Crystal & Symmetry & Case & Theory & Remark & Result \\
\hline
the gas-phase dissociation Hf(NHMe)(OMe)3 → Hf(OMe)3 + NHMe & - & - & r2SCAN-D4//ωB97X-D3(BJ) & not checked against measurements & BDE at 0 K 3.91 eV \\
H$_{2}$ adsorbed on the Si-terminated (112) surface of tetragonal MoSi$_{2}$ precovered with Si at 12.1 nm⁻² & - & simulation cell of 1.24 nm² in the surface plane & rev-vdW-DF2 & - & Bader net charge Q$_{ads}$ -0.01 e; work function change upon adsorption, ΔΦ 0.00 eV; highest harmonic wavenumber of the adsorbate 4259 cm-1 \\
underdense amorphous InGaZnO$_{4}$ of density 5.24 g/cm³ & - & In atom (bonded to 4 O; to 5 O without the defect; 2.46 Å from the defect) at an O vacancy (charge 0; the missing O was bonded to 1 In, 2 Ga and 1 Zn; nearest metals Zn at 1.7 Å, Ga at 1.8 Å, Ga at 1.9 Å, In at 2.5 Å and Zn at 3.7 Å) & DFT (r2SCAN) & such values missed their lab check, which had only other elements; a learned potential made the glass & C_Q (e²qQ/h) of ¹¹⁵In 286 MHz; quadrupolar asymmetry 0.79 \\
AlCl3 adsorbed on fluorinated α-Al2O3(0001), with 15.3 bridging F per nm² & - & coverage 0.73 per nm², intact & r2SCAN+rVV10 & not checked against measurements & E$_{ad}$ referenced to 0.5 Al$_{2}$Cl$_{6}$ 0.31 eV \\
amorphous WO3 with 4.1 OH per nm² (a model of tungsten's native oxide) & - & tetrakis(dimethylamido)hafnium adsorbed on a full inhibitor layer of bis(dimethylamino)dimethylsilane (bound by SiMe2(NMe2)2 + 2 H* → SiC4H13N* + C2H7N; 2.0 per nm²), less one molecule per cell,, 1.46 nm² cell & transition-state theory on HSE06-D3(BJ)//r2SCAN+rVV10 & not checked against measurements; one patch of a glass that a learned potential made; with estimated vibrations & activation energy for molecular desorption from the Arrhenius equation at 250 °C 0.85 eV; decadic logarithm of the molecular desorption rate constant in s⁻¹ at 150 °C 8.9; decadic logarithm of the molecular desorption rate constant in s⁻¹ at 250 °C 10.9; decadic logarithm of the molecular desorption rate constant in s⁻¹ at 350 °C 12.2 \\
isolated Co atom on substrate-free 1H-WSe$_{2}$ single layer with two side-by-side through-thickness Se divacancies & - & at the saddle point for penetration through the sheet & r2SCAN+rVV10 & - & energy cost of deforming the sheet 2.31 eV \\
hexagonal CdS & P6$_{3}$mc & intrinsic I$_{2}$ fault on the (0001) plane, ε$_{xx}$ = ε$_{yy}$ = −2%, with x and y in the plane & LDA on r2SCAN geometries & - & −eΔφ across the fault, going toward the cation face (φ = electrostatic potential) -0.037 eV \\
unsupported (001) nanosheet comprising 6 cationic layers of t-ZrO$_{2}$ (P42/nmc) & - & Miller indices referred to a 3.6 × 3.6 × 5.2 Å cell, under -1.5% biaxial strain, clean surfaces & r2SCAN+rVV10 & not checked against measurements & mean interplanar spacing of cation planes 1 and 2 over both film surfaces, indexed from each surface inwards 2.669 Å; mean interplanar spacing of cation planes 2 and 3 over both film surfaces, indexed from each surface inwards 2.646 Å; mean interplanar spacing of cation planes 3 and 4 over both film surfaces, indexed from each surface inwards 2.636 Å \\
Mg + Cs system (two neutral atoms in free space) & - & lowest-lying state found, central collision (b = 0), energy in the centre-of-mass frame & scalar-relativistic Hartree-Fock & not checked against measurements & minimum internuclear distance at a collision energy of 1000 eV 0.543 Å; minimum internuclear distance at a collision energy of 3000 eV 0.3622 Å \\
interstitial N at the coincidence interface of B20 CoSi(001) with O-terminated α-quartz SiO2(0001) & - & one solute per 1.54 nm² of interface, lattice-matched at 8:7 surface cells with a 0° twist, mismatch strain of 2.9% and 1.8% taken up by SiO$_{2}$ & DFT (r2SCAN) & this method missed its lab check; an idealized interface, with no sites tried inside the SiO2; the partner has distorted; the host has moments that may be an artifact; the interface was relaxed in a higher electronic state; the conductor would break within itself first; the fracture surfaces are metastable; the bare oxygen-rich face may have a lower form & Rice-Wang ΔW$_{sep}$ per solute, solute retained on the cleaved CoSi surface (< 0 embrittling) -0.10 eV; shift in the work of separation per unit interface area due to segregation, for cleavage leaving the solute on CoSi -0.01 J/m2 \\
cubic Rh$_{6}$Ti$_{2}$B & Fm$\bar{3}$m & r2SCAN-relaxed structure & HSE06 + Boltzmann transport with a constant mean free path & the same calculation in r2SCAN missed its lab check & ordinary Hall coefficient for ω$_{cτ}$ ≪ 1 at 295 K (R$_{H}$ < 0 for electrons) -0.087 ×10⁻¹⁰ m³/C \\
(0001) surface of β-Si$_{3}$N$_{4}$ covered by 6.0 NH$_{2}$ and 6.0 NH per nm² & - & reaction N-SiH2(NEt2)* + NH3 → N-SiH2(NH2)* + HNEt2 (co-reactant's ligand exchange; following N-H* + SiH2(NEt2)2 → N-SiH2(NEt2)* + HNEt2; the grafted Si is bonded to one NH of the surface), 1.50 nm² slab cell & transition-state theory on rev-vdW-DF2//r2SCAN+rVV10 & r2SCAN+rVV10 missed its lab check on barriers & log k (base 10, s⁻¹) referenced to the adsorbed state, T = 300 °C 1.3 \\
exchange reaction ReF$_{6}$(g) + Al(CH$_{3}$)$_{3}$(g) → Re(CH$_{3}$)F$_{5}$(g) + Al(CH$_{3}$)$_{2}$F(g) & - & - & transition-state theory with Eckart tunneling on ωB97M-V//ωB97X-D3(BJ) & not checked against measurements; strong spin-orbit coupling is left out & log10 of the ratio of reaction rate to collision rate at 100 °C in the high-pressure limit -8.9; log10 of the ratio of reaction rate to collision rate at 200 °C in the high-pressure limit -8.2; log10 of the ratio of reaction rate to collision rate at 300 °C in the high-pressure limit -7.7; log10 of the ratio of reaction rate to collision rate at 400 °C in the high-pressure limit -7.4 \\
bare TiN(100) & - & C atom (bonded to H, C and N; one of 2 alike) of intact adsorbed 1,3-dimethylimidazol-2-ylidene, coverage 0.86 per nm² & PBEsol ΔSCF on r2SCAN+rVV10 geometries & its lab check passed, but had no case like this; the hole is probably overscreened in this small cell; a charge-transfer final state, so the main line may lie higher & C 1s XPS peak position on a Fermi-referenced binding-energy scale calibrated with one measured line 286.60 eV \\
surface of dried amorphous SiO$_{2}$, with exposed Si atoms under strain and 1.4 free OH per square nanometre & - & intact adsorbed SiH3(NiPr2), 0.69 nm⁻² coverage & r2SCAN on r2SCAN+rVV10 geometries & one small patch, and a learned potential made the glass; the surface is metastable, as it has a lower form; at best metastable, as a reacted form is lower & vacuum-level shift upon adsorption (vs. the adsorbate-free surface) -0.96 eV \\
diamond cubic Si & Fd$\bar{3}$m & interstitial vanadium atom, charge 0, spin 5/2, about Td symmetry, nucleus: Si with 4 Si at 2.35 to 2.36 Å, 4.51 Å from the atom with the most spin, mean of 12 alike & PBEsol on HSE06 geometries & the ground state is unsure; the isotropic part lacks core polarization & Fermi-contact hyperfine coupling a for silicon-29 -4.69 MHz; silicon-29 dipolar hyperfine coupling constant (A∥ − A$_{iso}$)/2 -0.06 MHz \\
bare CoSi2(111), ending in a Si-Co-Si trilayer & - & C atom (bonded to 2 H, O and C) of intact adsorbed EtOH, coverage 0.91 per nm² & r2SCAN ΔSCF on r2SCAN+rVV10 geometries & its lab check passed, but had no case like this & C 1s XPS peak position on a Fermi-referenced binding-energy scale calibrated with one measured line 286.86 eV \\
gaseous MoO2(NH2NH)I & - & - & ωB97X-D3(BJ) & - & electric dipole magnitude 6.19 D \\
reaction RuCl(OH)(g) + e⁻ → Ru(OH)(g) + Cl⁻(g) & - & - & ωB97M-V//ωB97X-D3(BJ) & not checked against measurements & E$_{th}$ (thermochemical, 0 K) 0.54 eV \\
H$_{2}$O* decomposition to OH* and H* on the (10$\bar{1}$5) face of ruthenium carrying 1.8 acetylacetonate groups per square nanometer & - & 1.69 nm² cell, acac: acetylacetonate & optB88-vdW//rev-vdW-DF2 & the same calculation in rev-vdW-DF2 missed its lab check on clean surfaces' barriers; the barrier may be far too high, as the path may not begin at the reactant's lowest pose & forward activation barrier from the adsorbed reactant 1.12 eV; activation barrier for the back reaction starting from separately adsorbed products 1.59 eV \\
2×1-reconstructed Si(001) with unrebonded SB steps, otherwise H-terminated & - & reaction CH3* + H* → CH4(g) (recombinative desorption) at two neighbouring atoms of a step's edge (Ge-CH3 and Ge-H), 4.73 nm² slab cell & transition-state theory on RPBE//r2SCAN+rVV10 & r2SCAN+rVV10 missed its lab check on barriers; a spin crossing wasn't calculated; a state with two lone dangling bonds may have a lower, spin-polarized form & log10(k/s⁻¹) at 400 °C -4.0; log10(k/s⁻¹) at 600 °C -0.1; log10(k/s⁻¹) at 800 °C 2.4; log10(k/s⁻¹) at 1000 °C 4.0 \\
a-TiO$_{2}$ with an OH site density of 4.1 sites/nm² & - & bis(cyclopentadienyl)dihydridomolybdenum adsorbed, lateral cell area: 1.46 nm² & r2SCAN+rVV10 & not checked against measurements; one patch of a glass that a learned potential made & adsorption energy for molecular (undissociated) adsorption, negative if favourable -1.33 eV \\
[Ni(C$_{6}$H$_{6}$NO$_{6}$)(H$_{2}$O)$_{2}$]⁻(aq) & - & octahedral, triplet, ligand bound by 1 amine N and 3 carboxyl O; ligand, in any protonation state: nitrilotriacetate & ωB97M-V/SMD//B3LYP-D4 with no outer waters & - & Ni IAO atomic charge 1.35 e; intrinsic atomic orbital charge on the nitrilotriacetate ligand -2.52 e; mean IAO charge of the aqua ligands 0.08 e; most positive H atomic charge (IAO) 0.432 e; Ni spin population 1.74 \\
TiSi$_{2}$ (Strukturbericht C54), (011) twin boundary, Mo on Si site & - & area per solute 1.13 nm², axis convention a < b < c & DFT (PBEsol) & not checked against measurements & lowest segregation energy, referenced to a substitutional site in bulk TiSi$_{2}$ (negative values favour segregation) -0.36 eV \\